First-principles data

When the Nb-Bi compound Nb₃Bi in Pm3̄n, cubic is calculated with DFT-r2SCAN, the D_calc is 10.56 g/cm3, the energy relative to competing phases is -5 meV per atom, the cohesive energy (E_coh) is 5.44 eV atom⁻¹ and the DOS at the Fermi level is 0.31 per eV per atom.

We ran r²SCAN+rVV10 on Ga₂Se₅ (gallium selenide) in Pnn2, orthorhombic and found that its total magnetic moment per atom is 0.00 Bohr magnetons per atom.

When LuB₃O₆ in Cc, monoclinic is calculated with DFT-r2SCAN, the D_calc is 4.82 g/cm3, the energy relative to competing phases is 57 meV per atom and the cohesive energy (E_coh) is 6.85 eV atom⁻¹.

We ran DFT-r2SCAN on Na₂BaMo₂O₈ (sodium barium molybdenum oxide) in C2/c, monoclinic and found that its D_calc is 3.36 g/cm3, its energy relative to competing phases is 59 meV per atom and its cohesive energy (E_coh) is 5.36 eV atom⁻¹.

We ran r²SCAN+rVV10 on CdCs₂GeTe₄ in I4̄2m, tetragonal and found that its theoretical electronic band gap is 0.95 eV.

We ran r²SCAN+rVV10 on the (0001) facet of In₂SeS₂ in R3̄m, rhombohedral and found that its surface formation energy is 0.14 J/m^2.

When the (0001) surface of Ir2Sb3 in P63/mmc is calculated with DFT-PBEsol, the surface formation energy is 0.63 J/m^2.

When Ca₅Si₂N₆ in C2/m, monoclinic (temperature: 300) is calculated with DFT-r2SCAN, the κ_L along the highest-κ direction at room temperature (r2SCAN, BTE) is 2.61 W/m-K, the four-phonon contribution to the total scattering rate of heat-carrying phonons at room temperature (BTE, r2SCAN) is 15.5 % and the Λ_50 at room temperature (phonon BTE, r2SCAN) is 3.1 nm.

We ran DFT-r2SCAN on the Co-Pt compound Co₂Pt₃ in I4/mmm, tetragonal and found that its total magnetic moment per atom is 1.06 Bohr magnetons per atom.

When Tl2MgTe2 in Ibam is calculated with r²SCAN+rVV10, the theoretical electronic band gap is 1.54 eV.

We ran DFT-HSE06 on AlSbSiB₃N₃Te in P3, trigonal and found that its theoretical electronic band gap is 1.07 eV.

When Rb4FeCrO8 in Pmn21 is calculated with r²SCAN+U (remark: the magnetic order is undecided), the total magnetic moment per atom is 0.14 Bohr magnetons per atom.

When NaLa3O4 in Pm-3m is calculated with DFT-r2SCAN, the modulus of rigidity (G) is 60 GPa and the Young's modulus E is 156 GPa.

We ran DFT-PBEsol on the (0001) facet of Sc₂VMoC₄ (scandium vanadium molybdenum carbide) in P6₃/mmc, hexagonal and found that its surface formation energy is 2.61 J/m^2.

We ran an optimally tuned hybrid (PBE-based) on Zn₃HfTi₂N₆ (zinc hafnium titanium nitride) in P31m, trigonal and found that its SR exact-exchange weight from optimal tuning is 15.2 % and its WF spread Ω for the orbital used to tune the hybrid is 1.77 Å².

We ran DFT-r2SCAN on MgHf₅N₆ (magnesium hafnium nitride) in C2/m, monoclinic and found that its bulk modulus B is 261 GPa.

When ScTc2SiC in Cmcm is calculated with DFT-r2SCAN, the V/N is 14.0 Å^3/atom.

When RbIrTaO₆ (rubidium iridium tantalum oxide) in P4₁22, tetragonal is calculated with DFT-r2SCAN, the bulk modulus B is 118 GPa.

We ran Boltzmann equation in the hybrid HSE06 on Bi₃CaGe₃Sb₅O₂₄ in P3, trigonal (temperature: 300) and found that its average lattice thermal conductivity at room temperature from the Boltzmann transport equation (HSE06) is 4.19 W/m-K, its smallest principal value of the lattice thermal conductivity tensor at room temperature (HSE06) is 2.15 W/m-K, its κ_L,max/κ_L,min (HSE06, 300 K) is 2.4, its mean relative phonon linewidth at room temperature (HSE06) is 1.4 % and its off-diagonal fraction κ_OD/κ_L at room temperature from phonon Boltzmann transport at the HSE06 level is 10.89 %.

We ran DFT-r2SCAN on the Y-Ga-Pb compound Y₅Ga₂Pb₁₃ in Pmm2, orthorhombic and found that its modulus of rigidity (G) is 15 GPa and its Young's modulus E is 41 GPa.

When Zn₄Si (zinc silicide) in R3̄m, rhombohedral is calculated with r²SCAN, from the Fermi surface, the average plasma frequency ω_p is 9.39 eV.

When Zr₂CN in R3̄m, rhombohedral is calculated with DFT-r2SCAN, the modulus of rigidity (G) is 180 GPa and the Young's modulus E is 435 GPa.

When Ba₃SiO in P6₃/m, hexagonal is calculated with HSEsol, the total magnetic moment per atom is 0.00 Bohr magnetons per atom.

When MgNiPd₂O₆ (magnesium nickel palladium oxide) in Cmmm, orthorhombic (temperature: 300) is calculated with Boltzmann equation in PET-MAD, on a structure that the potential relaxed and DFT didn't, the proportion of lattice thermal conductivity due to interband phonon tunnelling at room temperature (Boltzmann transport, machine-learned interatomic potential) is 1.81 %, the four-phonon scattering fraction for heat-carrying phonons at room temperature (BTE, MLIP) is 10.5 %, the cutoff MFP giving half of the total lattice thermal conductivity at room temperature by the BTE with a machine-learned force field is 96.0 nm, the κ_L along a at room temperature (MLIP, BTE) is 15.70 W/m-K, the κ_lat along the b axis at room temperature from the phonon Boltzmann equation with a machine-learned potential is 13.62 W/m-K and the c-axis κ_lat at room temperature from Boltzmann transport with a machine-learned force field is 25.00 W/m-K.